Calculated properties

We ran LDA+U on In2MnTeO8 [Cmmm, #65] and found that its net moment is 0.25 μB/atom. When KRhF6 [R-3m, #166] is calculated with PBEsol, the net moment is 0.25 μB/atom. When Fe6Co5Ni [P-3m1, #164] is calculated with PBEsol, the net moment is 2.14 μB/atom. We ran PBEsol+SOC on Fe2NiPt [P4/mmm, #123] and found that its net moment is 1.59 μB/atom. We ran r2SCAN on TiFePt2 [I4/mmm, #139] and found that its net moment is 0.67 μB/atom. When a slab model of the (100) surface of CaCuP2 (about 10 Å thick, orientation given in the ordered crystal's axes, with lanthanum in place of the outermost calcium) is calculated with LDA, the net moment is 0.00 μB/atom. We ran AM05 on Ba3FeTaNbO9 [P3m1, #156] and found that its net moment is 0.27 μB/atom. We ran r2SCAN on a (1 1 0)-oriented Sc4FeZn3 surface [P4/mmm, #123] (6.8 Å thick film) and found that its net moment is 0.02 μB/atom. We ran r2SCAN on the (010) surface of V2Ti2O7 [P-1] (5.0 Å film) and found that its net moment is 0.36 μB/atom. When the (1 1 0) face of NpSe (neptunium monoselenide) [Fm-3m, #225] (10.1 Å thick film) is calculated with PBEsol, the net moment is 2.23 μB/atom. We ran LDA on Co4Ni6CuRu [I4/mmm, #139] and found that its net moment is 0.93 μB/atom. We ran r2SCAN on a (0 1 0)-oriented MnCr2TaO8 surface [Cmmm, #65] (9.6 Å thick film) (remark: not the ground state) and found that its net moment is 0.67 μB/atom.